optB86b-vdW predicts that CrWB4 in P-6m2 has a DOS within ~0.4 eV of EF of 0.361 states/eV per atom.
PBEsol predicts that beta-CoGa has a DOS within ~0.2 eV of EF of 0.602 states/eV per atom and a mean Fermi velocity ⟨vF⟩ of 2.777 10⁵ m/s.
PBEsol gives Mo2Nb2W in C2/m ([010] axis strained uniaxially by +1.2%) a theoretical bandgap of 0.0 eV.
PBE+D3(BJ) predicts that ordered InSe0.5S0.5 in P-6m2 has a directional harmonic mean hole mass ⟨1/mh*⟩⁻¹ of 0.157 m0.
PBE predicts that PtRu5 in P-6m2 has a lowest q = 0 optical phonon frequency ν_opt (minus sign if imaginary) of 68.87 cm⁻¹.
PBEsol gives SnTi3O8 in P-4 (remark: doubtful) an effective mass of electrons of 1.88 m0.
r2SCAN+rVV10 gives ordered AlSb0.5As0.5 in P3m1 a cell volume per atom of 26 Å3/atom.
PBEsol predicts that InLaPt4 in F-43m ((001) in-plane biaxial strain of -0.5%) has a cell volume per atom of 18 Å3/atom.
PET-OMat-S (machine-learned potential) gives CN2NbW2 in P3m1 (at 2 GPa) a cell volume per atom of 13 Å3/atom.
rev-vdW-DF2 gives Si2Sn in P6/mmm (remark: doubtful: it includes the strain energy of another functional's geometry) a relative energy vs. the I-4m2 polymorph of 274.9 meV/atom.
PBE predicts that Bi3Sb in Cm (remark: doubtful) has a DOS within ~0.2 eV of EF of 0.091 states/eV per atom.
SevenNet-l3i5 (machine-learned potential) gives MnNi3O4 in P2/m ((001) in-plane biaxial strain of +2%) a strain-induced change in total energy of 7.422 meV/atom and a mean in-plane stress σ∥ (positive = tensile) of 5.805 GPa.
PBEsol gives CdHg3Te6Zn2 in P3m1 a formation energy per atom of -0.2 eV atom⁻¹.
SevenNet-0+D3(BJ) (machine-learned potential) gives Hf3S4Se2 in P-3m1 (remark: without LO-TO splitting) a highest Γ-point phonon frequency of 331 cm⁻¹.
PET-MAD-S 1.6+D3(BJ) (machine-learned potential) gives ordered CdTe0.25S0.75 in P-43m a cell volume per atom of 27 Å3/atom.
MACE-MPA-0 (machine-learned potential) gives AlGaPSb in R3m ((0001) in-plane biaxial strain of +2%) a lowest q = 0 optical phonon frequency ν_opt (minus sign if imaginary) of 69.04 cm⁻¹.